amorphous InGaZnO4 of low density (4.75 g/cm³), O atom (neighbours Ga at 1.86 Å (which has 4 O), In at 2.11 Å (5 O), In at 2.14 Å (4 O)), defect-free, quenched sample 7, 1 eV broadening, energy scale calibrated to ZnO's measured peak
functional: LAK with a full core hole on r2SCAN geometries
remark: not checked against measurements; a learned potential made the glass
O K-edge absorption cross section at the 1st of 2 peaks: 0.96 Mb
O K-edge XAS peak cross-section (peak 2 of 2): 0.90 Mb